HSE06 predicts that AgCd3Pt6 in Pm has a mean density of states in a window of roughly ±0.4 eV centred on EF of 0.407 states/eV per atom and a mixing energy relative to Pt3Ag2 and Pt3Cd2 in the R-3m structure of -15.24 meV per atom. PBEsol predicts that ordered Ta0.5Nb0.5N in P31m has a ρ(300 K) of 18 micro-ohm cm. SOGGA predicts that BiIn2SbS6 in Pmn21 has a CBM effective mass of 0.35 m_e. PET-MAD-S 1.6 (machine-learned potential) predicts that InGeSb in P63mc has an incompressibility of 31 GPa. vdW-DF-cx gives In3Rh2 in P-3m1 (at 8 GPa) a volume of 18 Å³ per atom. HSE06 predicts that In5AlSb6 in R3 has a computed band gap Eg of 0.6 eV. r²SCANh gives gadolinium orthogallate in R-3c (with the lattice vectors of GdAlO3) a net spin moment of 1.4 Bohr magnetons per atom. r2SCAN predicts that Ti2Sn in P63/mmc (+3% biaxial strain in the (0001) plane, other dimensions held) has an average nearest-neighbor distance ⟨dNN⟩ of 2.811 Å, a d_min(Ti–first shell) of 2.811 Å and a maximum first-shell Ti–neighbour separation r_max of 3.144 Å.